DFT results

- K$_3$O$_{14}$V$_5$ (space group P31m), mobile holes (h⁺): HSE06 + spin-orbit coupling Seebeck coefficient at 900 K (doping 1e+18 per cm³) 831 μV/K, Seebeck coefficient at 900 K (doping 1e+19 per cm³) 633 μV/K, Seebeck coefficient at 900 K (doping 1e+20 per cm³) 434 μV/K, Seebeck coefficient at 900 K (doping 1e+21 per cm³) 234 μV/K
- BaMgO$_8$Si$_2$Sr$_2$ (space group P-3m1), n-type carriers: r2SCAN + spin-orbit coupling Seebeck coefficient at 900 K (doping 1e+18 per cm³) -532 μV/K, Seebeck coefficient at 900 K (doping 1e+19 per cm³) -336 μV/K, Seebeck coefficient at 900 K (doping 1e+20 per cm³) -158 μV/K
- As$_5$ITe$_7$ (space group Cm), n-type carriers: HSE06 + spin-orbit coupling Seebeck coefficient at 900 K (doping 1e+18 per cm³) -256 μV/K, Seebeck coefficient at 900 K (doping 1e+19 per cm³) -352 μV/K, Seebeck coefficient at 900 K (doping 1e+20 per cm³) -226 μV/K, Seebeck coefficient at 900 K (doping 1e+21 per cm³) -74 μV/K
- H$_6$RuSr$_2$ (space group Fm-3m), n-type carriers: HSE06 + spin-orbit coupling Seebeck coefficient at 900 K (doping 1e+18 per cm³) -704 μV/K, Seebeck coefficient at 900 K (doping 1e+19 per cm³) -506 μV/K, Seebeck coefficient at 900 K (doping 1e+20 per cm³) -310 μV/K, Seebeck coefficient at 900 K (doping 1e+21 per cm³) -136 μV/K
- HgC$_{12}$N$_6$H$_8$Br$_2$ (space group P-1), n-type carriers: HSE06 + spin-orbit coupling Seebeck coefficient at 900 K (doping 1e+18 per cm³) -722 μV/K, Seebeck coefficient at 900 K (doping 1e+19 per cm³) -523 μV/K, Seebeck coefficient at 900 K (doping 1e+20 per cm³) -324 μV/K, Seebeck coefficient at 900 K (doping 1e+21 per cm³) -119 μV/K
- C$_2$Li$_2$O$_4$ (space group P2$_1$/c), n-type carriers: HSE06 + spin-orbit coupling Seebeck coefficient at 900 K (doping 1e+18 per cm³) -806 μV/K, Seebeck coefficient at 900 K (doping 1e+19 per cm³) -608 μV/K, Seebeck coefficient at 900 K (doping 1e+20 per cm³) -410 μV/K, Seebeck coefficient at 900 K (doping 1e+21 per cm³) -213 μV/K
- Cu3N (space group Pm-3m), holes: r2SCAN + spin-orbit coupling (remark: The undoped crystal's own electrons and holes change the coefficient by 10 μV/K or more up to 10¹⁸ per cm³ at 300 K, up to 10²⁰ at 600 K and up to 10²⁰ at 900 K, and the second set's often at heavier doping and lower temperature too. Those values, of which some even have their sign reversed, hang on the gap, and on giving electrons and holes the same relaxation time. r2SCAN usually makes a gap too narrow. HSE06 gives these bands a gap of 0.76 eV) Seebeck coefficient at 900 K (doping 1e+18 per cm³) -147 μV/K, Seebeck coefficient at 900 K (doping 1e+19 per cm³) -132 μV/K, Seebeck coefficient at 900 K (doping 1e+20 per cm³) 66 μV/K, Seebeck coefficient at 900 K (doping 1e+21 per cm³) 150 μV/K
- RbS$_2$Y (space group R-3m), mobile holes (h⁺): r2SCAN + spin-orbit coupling Seebeck coefficient at 900 K (doping 1e+18 per cm³) 731 μV/K, Seebeck coefficient at 900 K (doping 1e+19 per cm³) 533 μV/K, Seebeck coefficient at 900 K (doping 1e+20 per cm³) 339 μV/K, Seebeck coefficient at 900 K (doping 1e+21 per cm³) 170 μV/K
- Ga$_3$O$_7$SrY (space group Cmm2), n-type carriers: HSE06 + spin-orbit coupling Seebeck coefficient at 900 K (doping 1e+18 per cm³) -518 μV/K, Seebeck coefficient at 900 K (doping 1e+19 per cm³) -322 μV/K, Seebeck coefficient at 900 K (doping 1e+20 per cm³) -143 μV/K
- Al(OH)$_2$Br·2H$_2$O (space group C2/c), n-type carriers: HSE06 + spin-orbit coupling Seebeck coefficient at 900 K (doping 1e+18 per cm³) -531 μV/K, Seebeck coefficient at 900 K (doping 1e+19 per cm³) -335 μV/K, Seebeck coefficient at 900 K (doping 1e+20 per cm³) -154 μV/K
- InF3 (space group R-3c), electrons: HSE06 + spin-orbit coupling Seebeck coefficient at 900 K (doping 1e+18 per cm³) -547 μV/K, Seebeck coefficient at 900 K (doping 1e+19 per cm³) -350 μV/K, Seebeck coefficient at 900 K (doping 1e+20 per cm³) -166 μV/K
- BaP$_2$SrZn (space group Cmc2$_1$), mobile holes (h⁺): r2SCAN + spin-orbit coupling (remark: The undoped crystal's own electrons and holes change the coefficient by 10 μV/K or more up to 10¹⁸ per cm³ at 900 K, and the second set's often at heavier doping and lower temperature too. Those values hang on the gap, and on giving electrons and holes the same relaxation time. r2SCAN usually makes a gap too narrow. HSE06 gives these bands a gap of 1.28 eV) Seebeck coefficient at 900 K (doping 1e+18 per cm³) 551 μV/K, Seebeck coefficient at 900 K (doping 1e+19 per cm³) 445 μV/K, Seebeck coefficient at 900 K (doping 1e+20 per cm³) 262 μV/K, Seebeck coefficient at 900 K (doping 1e+21 per cm³) 114 μV/K